Simulation summary

DFT-PBEsol run on Co (P6₃/mmc, hexagonal), decohesion at a (0001) layer of iridium atoms substituting for cobalt, Γ_Ir = 4.78 nm⁻² (1 per 4 primitive 2D cells), cell charge q = 0, cleaved between atomic planes spaced by 1.98 Å (remark: this method missed its lab check) finished: E_seg per Ir atom (bulk → relaxed cleavage surface, negative values weaken cohesion) = -0.24 eV, relative change in relaxed W_sep vs. the pure crystal = -3.6 %